Formula & Symmetry & Case & Theory & Remark & Result \\
\hline
m-ZrO2 & - & Ta–Sr defect pair (Ta_Zr–Sr_Zr) & DFT-HSE06 & the host may rearrange around Sr_Zr–Ta_Zr(+1); the host may rearrange around Sr_Zr(+2) & Eb for Fermi level at the host's own trapped hole's level (> 0 is attractive) -0.27 eV \\
monoclinic HfI4 & C2/c, #15 & Al-for-Hf substitution (Al_Hf) & r²SCAN+rVV10 with HSE06 band edges & - & number of unpaired electrons in the +1 charge state 0.00; number of unpaired electrons in the 0 charge state 1; number of unpaired electrons in the -1 charge state 0.00 \\
Ca2PbBr6 & C2/m & - & r²SCAN+rVV10 & - & monolayer EA 3.23 eV; monolayer thickness between outermost atomic centers 3.30 Å; lattice strain on going from bulk to free-standing monolayer -0.5 %; stacking period per layer in the parent crystal 6.23 Å; shortest interatomic distance between layers 3.75 Å \\
(010)-oriented α-CuNb2O6 surface & - & terminated by a half layer of Cu, with O, O, Nb, O, O, Nb, O, O, Cu and O beneath, from the bulk band edges & DFT-HSE06 & - & VBM depth below vacuum 7.6 eV \\
Rb2Bi2(SeO3)3F2 & Cm & N on O's site, site 2a at 0.94 0 0.42 & DFT-HSE06 & - & (0/-1) thermodynamic transition level above the valence band edge 1.51 eV; (0/-1) thermodynamic transition level below the conduction band edge 3.02 eV \\
(211)-oriented cubic Ag3Sn2Ge3P6 surface & I-43m, #217 & Ag-terminated, with Ge2P2 beneath & DFT-r2SCAN & - & vacuum work function 4.5 eV \\
tetragonal CuZn2AlS4 & I-42m, #121 & Zn on the Cu site (Zn_Cu), growth conditions giving the lowest defect formation energy & r²SCAN with HSE06 band edges & further charges may be stable & formation energy (charge +1, Fermi level at VBM) -1.13 eV; formation energy (charge -1, Fermi level at VBM) 4.87 eV \\
(101)-oriented monoclinic Mg2CdTe3 surface & Cc, #9 & Mg2CdTe3-terminated, with Mg2CdTe3 beneath, from the bulk band edges & DFT-HSE06 & - & EA 3.5 eV \\
zinc-blende ZnTe & - & Zn on the Te site (Zn_Te) & r²SCAN+rVV10 with HSE06 band edges & - & (+2/+1) thermodynamic transition level above the valence band edge 0.57 eV; (+2/+1) thermodynamic transition level below the conduction band edge 1.75 eV; (+1/0) thermodynamic transition level above the valence band edge 0.90 eV; (+1/0) thermodynamic transition level below the conduction band edge 1.42 eV; (0/-1) thermodynamic transition level above the valence band edge 1.28 eV; (0/-1) thermodynamic transition level below the conduction band edge 1.04 eV \\
(010)-oriented orthorhombic SnP4O12 surface & Pbcn, #60 & SnP2O4-terminated, with 2 O beneath, from the bulk band edges & DFT-r2SCAN & - & EA 4.2 eV \\
(001)-oriented tetragonal SrPt2Sb2 surface & P4/nmm, #129 & terminated by a half layer of Sr, with Sb beneath & DFT-r2SCAN & - & vacuum work function 2.4 eV \\
triclinic KNa2P3O9 & P-1, #2 & Cl-for-O substitution (Cl_O), Wyckoff site 2i, x = 0.39, y = 0.11, z = 0.23 & r²SCAN with HSE06 band edges & - & (+1/-1) thermodynamic transition level above the valence band edge 4.50 eV; (+1/-1) thermodynamic transition level below the conduction band edge 2.65 eV \\
K2NiF4-type Sr2HfO4 & - & Li-for-Sr substitution (Li_Sr) & r²SCAN with HSE06 band edges & The perfect crystal gains by a distortion that a defect or a carrier set off in another calculation, so it is probably unstable at 0 K, and these numbers are for the undistorted form & (0/-1) thermodynamic transition level above the valence band edge 1.15 eV; (0/-1) thermodynamic transition level below the conduction band edge 4.12 eV \\
trigonal Cs2PtC2 & P-3m1, #164 & H in an interstitial position (H_i) & DFT-HSE06 & - & (+1/0) thermodynamic transition level above the valence band edge 0.49 eV; (+1/0) thermodynamic transition level below the conduction band edge 1.44 eV; (0/-1) thermodynamic transition level above the valence band edge 1.31 eV; (0/-1) thermodynamic transition level below the conduction band edge 0.62 eV \\
B-type Sc2O3 & C2/m & F on O's site, site 4i at 0.03 0 0.66 & r²SCAN with HSE06 band edges & further charges may be stable & number of unpaired electrons in the +1 charge state 0.00; number of unpaired electrons in the 0 charge state 1 \\
orthorhombic Sr2BN2F & Pnma, #62 & La-for-Sr substitution (La_Sr), 4c site at fractional coordinates (0.03, 0.25, 0.16), growth optimized for forming this defect & r²SCAN with HSE06 band edges & - & formation energy for EF in the middle of the band gap -0.35 eV \\
Sr4As2O & I4/mmm & F on O's site, in the growth that favours it most & r²SCAN+rVV10 with HSE06 band edges & - & formation energy (charge +1, Fermi level at VBM) -1.17 eV; formation energy (charge 0, Fermi level at VBM) 0.65 eV \\
monoclinic ZrTeSeS & P21/m, #11 & - & r²SCAN+rVV10 & - & exfoliation energy normalised by in-plane area 21.9 meV/Å^2; E_exfol/atom 56 meV per atom; monolayer ionization energy 4.99 eV \\
(10-11)-oriented hexagonal YV6Sn6 surface & P6/mmm, #191 & terminated by 2 Sn, with 3 V beneath & DFT-r2SCAN & - & surface formation energy 1.5 J m-2 \\
HfO2 & - & Zr migration by the vacancy mechanism, monoclinic, on Hf's site, paired with a vacancy of Hf, charge -4 & RPA+ on HSE06's orbitals & this method missed its lab check & ΔEm ([0 0 1] direction) 3.25 eV \\
(100)-oriented CuAu-ordered InGaP2 surface & - & GaP-terminated, with InP beneath, from the bulk band edges & DFT-HSE06 & - & VBM depth below vacuum 5.7 eV \\
clinopyroxene CaZnGe2O6 & - & Ge on the Zn site (Ge_Zn) & r²SCAN with HSE06 band edges & - & number of unpaired electrons in the +2 charge state 0.00; number of unpaired electrons in the +1 charge state 1; number of unpaired electrons in the 0 charge state 0.00 \\
tetragonal Cs3ZnH5 & I4/mcm, #140 & Mn-for-Zn substitution (Mn_Zn) & r²SCAN with HSE06 band edges & - & (+1/0) thermodynamic transition level above the valence band edge 0.30 eV; (+1/0) thermodynamic transition level below the conduction band edge 3.40 eV; (0/-1) thermodynamic transition level above the valence band edge 3.50 eV; (0/-1) thermodynamic transition level below the conduction band edge 0.20 eV \\
Hf2AlSi2 & Immm & dilute Se solute & DFT-r2SCAN & it replaces Si & solution energy E_sol at solute saturation 3.21 eV; volume change 3.9 Å³ per solute atom \\